Computed values

Crystal; Case; Functional; Remark; Result
AlSb (F-43m) at 6.25% O occupancy of the Sb site (1.1×10²¹ O atoms per cm³); periodic array of neutral dopants, at the undoped r2SCAN+rVV10 lattice, site symmetry 3m, no spin-orbit coupling; LAK on r²SCAN geometries; not checked against measurements; cell volume times rms matrix element of the dopant potential between conduction states separated by 1.02 Å⁻¹ and lying 0.02 eV from the band edge 100 eV Å³
cubic diamond (Fd-3m) with 0.781% substitution of C by Sn (dopant density 1.4×10²¹ cm⁻³); periodic array of neutral dopants, at the undoped r2SCAN lattice, no spin-orbit coupling; LAK on r²SCAN geometries; not checked against measurements; cell volume times rms matrix element of the dopant potential between conduction states separated by 0.88 Å⁻¹ and lying 0.00 eV from the band edge 14 eV Å³
cubic SrTiO₃ (Pm-3m) containing 2.1×10²¹ cm⁻³ substitutional Ce on Ti sites (12.5% site fraction); periodic array of neutral dopants, at the undoped r2SCAN lattice, no spin-orbit coupling; HSE06 on r²SCAN geometries; "not checked against measurements; forms that distort the whole host were lower"; cell volume times rms matrix element of the dopant potential between conduction states separated by 0.80 Å⁻¹ and lying 0.09 eV from the band edge 140 eV Å³
GaN:P (P6₃mc) with [P] = 6.1×10²⁰ cm⁻³ (1.39% of N sites); periodic array of neutral dopants, at the undoped r2SCAN lattice, no spin-orbit coupling; LAK on r²SCAN geometries; not checked against measurements; cell volume times rms matrix element of the dopant potential between conduction states separated by 0.40 Å⁻¹ and lying 0.65 eV from the band edge 29 eV Å³
O-substituted 4H-SiC (P63mc, 2.78% of Si atoms replaced, dopant density 1.3×10²¹ cm⁻³); periodic array of neutral dopants, site beside 4 C (hexagonal), at the undoped r2SCAN lattice, site symmetry m, no spin-orbit coupling; r2SCAN; "not checked against measurements; another form is close in energy, and other methods may prefer it"; cell volume times rms matrix element of the dopant potential between conduction states separated by 0.79 Å⁻¹ and lying 0.40 eV from the band edge 57 eV Å³
ZnO:Be (P6₃mc) with [Be] = 5.9×10²⁰ cm⁻³ (1.39% of Zn sites); periodic array of neutral dopants, at the undoped r2SCAN lattice, no spin-orbit coupling; TASK on r²SCAN geometries; not checked against measurements; cell volume times rms matrix element of the dopant potential between conduction states separated by 0.40 Å⁻¹ and lying 0.54 eV from the band edge 54 eV Å³
β-Ga₂O₃ (space group C2/m) doped with 1.6×10²¹ cm⁻³ Se (4.17% substitution on the Ga sublattice); periodic array of neutral dopants, site beside 4 O, at the undoped r2SCAN lattice, site symmetry m, no spin-orbit coupling; HSE06 on r²SCAN geometries; "not checked against measurements; another form is close in energy, and other methods may prefer it"; cell volume times rms matrix element of the dopant potential between conduction states separated by 0.67 Å⁻¹ and lying 1.21 eV from the band edge 62 eV Å³
Si3Ge (P-4m2) with Pb on 2.08% of the Si sites (7.5×10²⁰ cm⁻³); ordered alloy, periodic array of neutral dopants, site beside 2 Si and 2 Ge, at the undoped r2SCAN lattice, site symmetry mm2, no spin-orbit coupling; HSE06 on r²SCAN geometries; "not checked against measurements; another form is close in energy, and other methods may prefer it"; cell volume times rms matrix element of the dopant potential between conduction states separated by 0.57 Å⁻¹ and lying 0.21 eV from the band edge 39 eV Å³
F-43m SiGe containing 3.7×10²⁰ cm⁻³ of Pb_Si defects (1.56% of Si sites); ordered alloy, periodic array of neutral dopants, at the undoped r2SCAN lattice, no spin-orbit coupling; r2SCAN; not checked against measurements; cell volume times rms matrix element of the dopant potential between conduction states separated by 0.57 Å⁻¹ and lying 0.04 eV from the band edge 42 eV Å³
Mo-doped rutile GeO₂ (P42/mnm) with 4.17% of the Ge sites substituted (1.5×10²¹ cm⁻³); periodic array of neutral dopants, at the undoped r2SCAN lattice, no spin-orbit coupling; HSE06 on r²SCAN geometries; not checked against measurements; cell volume times rms matrix element of the dopant potential between conduction states separated by 0.73 Å⁻¹ and lying 1.54 eV from the band edge 40 eV Å³
W-doped MgZnO₂ (Pmc2₁) with 3.12% of the Mg sites replaced by W (6.6×10²⁰ cm⁻³); ordered alloy, periodic array of neutral dopants, at the undoped r2SCAN lattice, site symmetry m, no spin-orbit coupling; r2SCAN; "not checked against measurements; another form is close in energy, and other methods may prefer it"; cell volume times rms matrix element of the dopant potential between conduction states separated by 0.56 Å⁻¹ and lying 0.78 eV from the band edge 120 eV Å³
F-43m InSb containing 9.0×10²⁰ cm⁻³ of Te_Sb defects (6.25% of Sb sites); periodic array of neutral dopants, at the undoped r2SCAN+rVV10 lattice, no spin-orbit coupling; r2SCAN; not checked against measurements; cell volume times rms matrix element of the dopant potential between conduction states separated by 0.96 Å⁻¹ and lying 0.72 eV from the band edge 39 eV Å³
GaN:Sc (P6₃mc) with [Sc] = 6.1×10²⁰ cm⁻³ (1.39% of Ga sites); periodic array of neutral dopants, at the undoped r2SCAN lattice, no spin-orbit coupling; r2SCAN; not checked against measurements; cell volume times rms matrix element of the dopant potential between conduction states separated by 0.40 Å⁻¹ and lying 0.65 eV from the band edge 34 eV Å³
In-site-doped InGaZnO₄ (R3m, B/(B + In) = 6.25 at.%, N_B = 7.7×10²⁰ cm⁻³); crystal with Ga and Zn in separate layers, periodic array of neutral dopants, at the undoped r2SCAN lattice, site symmetry 3m, no spin-orbit coupling; r2SCAN; "not checked against measurements; another form is close in energy, and other methods may prefer it"; cell volume times rms matrix element of the dopant potential between conduction states separated by 0.60 Å⁻¹ and lying 1.09 eV from the band edge 69 eV Å³
zirconium-doped Zn₂SnO₄ (P₄₁₂₂) (Zr on 6.25% of Sn sites, 7.7 × 10²⁰ Zr atoms per cm³); periodic array of neutral dopants, at the undoped r2SCAN lattice, no spin-orbit coupling; LAK on r²SCAN geometries; not checked against measurements; cell volume times rms matrix element of the dopant potential between conduction states separated by 0.63 Å⁻¹ and lying 1.11 eV from the band edge 55 eV Å³
GaSb (F-43m) at 6.25% Te occupancy of the Sb site (1.1×10²¹ Te atoms per cm³); periodic array of neutral dopants, at the undoped r2SCAN+rVV10 lattice, no spin-orbit coupling; LAK on r²SCAN geometries; not checked against measurements; cell volume times rms matrix element of the dopant potential between conduction states separated by 1.03 Å⁻¹ and lying 0.17 eV from the band edge 41 eV Å³